First-principles data

CaIn7 [Fm-3m] by r2SCAN+rVV10 => density ρ 6.84 g cm⁻³, E_coh per atom 2.79 eV per atom, N(EF) 0.49 per eV per atom
Sr2Ta5O9 [P4/mmm] by r2SCAN => density ρ 9.86 g cm⁻³, energy relative to competing phases 48 meV per atom, E_coh per atom 7.12 eV per atom, N(EF) 0.13 per eV per atom
V3B4 [Immm] by r2SCAN => density ρ 5.51 g cm⁻³, energy relative to competing phases 6 meV per atom, E_coh per atom 6.42 eV per atom, N(EF) 0.38 per eV per atom; vs experiment: density 5.43 g/cm³ (orthorhombic, theoretical density)
YFe10Si2 [C2/m] by r2SCAN => density ρ 6.96 g cm⁻³, energy relative to competing phases 43 meV per atom, E_coh per atom 4.81 eV per atom, N(EF) 0.70 per eV per atom
BiScSe3 [P21/m] by r2SCAN+rVV10 => density ρ 5.95 g cm⁻³, energy relative to competing phases 35 meV per atom, E_coh per atom 4.15 eV per atom
Cu2FeGeSe4 [I-42m] by r2SCAN => density ρ 5.48 g cm⁻³, energy relative to competing phases 13 meV per atom, E_coh per atom 3.63 eV per atom; vs experiment: density 5.47 g/cm³ (tetragonal, calculated from X-ray cell)
Ti4VBi2 [I4/mcm] by r2SCAN => density ρ 7.64 g cm⁻³, energy relative to competing phases -3 meV per atom, E_coh per atom 4.21 eV per atom, N(EF) 0.85 per eV per atom
Ca4TiN4 [P-1] by r2SCAN+rVV10 => density ρ 3.14 g cm⁻³, energy relative to competing phases -51 meV per atom, E_coh per atom 5.07 eV per atom
zinc orthotitanate [P4322] by r2SCAN => density ρ 5.34 g cm⁻³, energy relative to competing phases 13 meV per atom, E_coh per atom 5.07 eV per atom; vs experiment: Zn2TiO4 (spinel, Fd-3m): density 5.12 g/cm³
Ca3LaTe4 [Pm-3m] by r2SCAN => density ρ 4.85 g cm⁻³, energy relative to competing phases 31 meV per atom, E_coh per atom 4.28 eV per atom, N(EF) 0.27 per eV per atom
K2TeOF4 [C2/c] by r2SCAN+rVV10 => density ρ 3.60 g cm⁻³, E_coh per atom 3.84 eV per atom
wurtzite MgTe [P63mc] by r2SCAN+rVV10 => density ρ 3.77 g cm⁻³, energy relative to competing phases -493 meV per atom, E_coh per atom 3.19 eV per atom; vs experiment: density 3.86 g/cm³ (hexagonal); MgTe (phase not stated): cohesive energy 2.86 eV per atom (heats of formation)